Calculations on holmium orthoferrite (HoFeO3) with DFT-r2SCAN yield an average spin moment m_s per Fe site including the moments it induces of 4.73 μ_B.
Calculations on Y2RuIrGa (No. 44) with DFT-r2SCAN yield a V_zz at the Ga nucleus of 13.1 ×10²¹ V/m², a η_Q(Ga) of 0.56, a modulus of the gallium nuclear quadrupole coupling e²Qq/h of 54.1 MHz and a highest Ga NQR frequency of 28.5 MHz.